Calculated properties

V7(PO4)6 (space group P-1) by r²SCAN+U -> average QTAIM charge of V 1.86 e, average QTAIM charge of P 3.89 e, average QTAIM charge of O -1.51 e
Ba2GaAsO (space group P21/m) by r²SCAN+rVV10 -> electron density-of-states effective mass 0.28 mₑ, effective density of states for electrons at room temperature 3.7e+18 cm⁻³, energy separation to the next conduction band 0.71 eV, effective mass of a hole (m*h) 0.55 mₑ, mdh* 1.4 mₑ, effective DOS Nv (T = 300 K) 4e+19 cm⁻³